DFT results

Calculations on YIn$_3$Ir$_4$O$_{14}$ in R$\bar{3}$m, no. 166 with r²SCAN (remark: doubtful) yield a volume of 11.5 Å³ per atom.
Calculations on the La$_2$Rh$_2$Pd (100) surface in P4/mbm, no. 127 (t$_{film}$ = 7.4 Å) with PBEsol yield a theoretical bandgap of 0.00 eV.